{"formula": "SnZn2MgPN5", "sg": "P21, #4", "xc": "r2SCAN+rVV10", "bulk modulus [GPa]": 166}
{"formula": "Cd4AuAlB4F28", "sg": "P-1, #2", "xc": "r2SCAN+rVV10", "E_form [eV per atom]": -2.6}
{"formula": "HgZn4SeS4", "sg": "I-4", "xc": "r2SCAN+rVV10", "shear modulus μ [GPa]": 29, "E [GPa]": 77}
{"formula": "Ni3Hf2Si4", "sg": "Cmce, #64", "xc": "r2SCAN", "magnetic moment per atom [μ_B/atom]": 0.0}